{"formula": "W3VSi8", "sg": "Cmmm", "xc": "r2SCAN", "calculated density [g/cm³]": 8.661, "mean nearest-neighbor separation [Å]": 2.568, "lattice parameter a [Å]": 6.367, "length of lattice vector b [Å]": 15.59, "cell parameter along the c axis [Å]": 3.196, "average nearest-neighbor distance at the 10-coordinate V site [Å]": 2.563}
{"formula": "Al3AsInPSb2", "sg": "I2_12_12_1", "xc": "MACE-MPA-0 (machine-learned potential)", "Debye temperature derived from elastic moduli [K]": 283.7}
{"formula": "C18H12BrN3O3", "sg": "P-1", "xc": "LDA", "remark": "doubtful", "electron effective mass m* [m_0]": 7.03}
{"formula": "TiZn7", "sg": "Fm-3m", "xc": "PET-OMAD-S (machine-learned potential)", "isotropic shear modulus μ (Hill approximation) [GPa]": 33.18, "E_VRH [GPa]": 88.54, "elastic constant C11 [GPa]": 114.9, "elastic constant C12 [GPa]": 76.04, "elastic constant C44 [GPa]": 47.49, "ν (Hill average)": 0.334}